According to harmonic transition-state theory on rev-vdW-DF2, the reaction Ru(CH2CHCH2)2(cod)* → Ru(cyclo[CCH2CH2CHCHCH2CH2CH])(CH2CHCH2)2* + H* on Ru(0001) precovered with 7.5 CO per nm² (1.59 nm² cell, cod: 1,5-cyclooctadiene) (remark: this method missed its lab check on clean surfaces' barriers; the barrier may be too high, as the path starts above the reactants' lowest state; any barrier to entering the layer is left out; may be too fast, as any rise to the separated fragments isn't counted) has a log10 of the reactive sticking probability at 300 °C, assuming no blocking by the layer of -1.6. According to harmonic transition-state theory on rev-vdW-DF2, the reaction Mo(C6H6)2* → Mo(cyclo[CCHCHCHCHCH])(C6H6)* + H* on Mo(110) precovered with 9.1 CO per nm² (1.75 nm² cell) (remark: this method missed its lab check on clean surfaces' barriers; the barrier may be too low, as DFT didn't follow the whole path; any barrier to entering the layer is left out; DFT didn't follow the whole path; may be too fast, as any rise to the separated fragments isn't counted) has a log10 of the reactive sticking probability at 300 °C, assuming no blocking by the layer of 0.0. According to harmonic transition-state theory on RPBE//rev-vdW-DF2, the reaction Rh(C2H4)2(acac)* → Rh(C2H4)2* + acac* on Rh(111) precovered with 11.4 Al per nm² (1.57 nm² cell, acac: acetylacetonate) (remark: the layer has a lower arrangement that the search missed; the surface itself rearranges; the search may have missed a lower arrangement of the layer; may be too fast, as any rise to the separated fragments isn't counted) has a log10 of the reactive sticking probability at 300 °C of 0.0. According to harmonic transition-state theory on rev-vdW-DF2, the reaction Ir(CH2CHCH2)3* → Ir(CH2CHCH2)2(CH2CHCH)* + H* on Ir(211) precovered with 7.7 CO per nm² (1.82 nm² cell) (remark: this method missed its lab check on clean surfaces' barriers; any barrier to entering the layer is left out; may be too fast, as any rise to the separated fragments isn't counted) has a log10 of the reactive sticking probability at 300 °C, assuming no blocking by the layer of 0.0.